DFT results

Fm-3m Al(100) on P-4m2 CdZnTe2(100) [zincblende (110)], fit 3
functional: r2SCAN+rVV10
remark: this method failed a lab check: work of separation
work of separation per unit area: 0.562 J m⁻²